* orthorhombic LuYGe2 [Pmma, #51], 1/1 SL: r2SCAN Lu–neighbour distance averaged over the 7 closest atoms 2.996 Å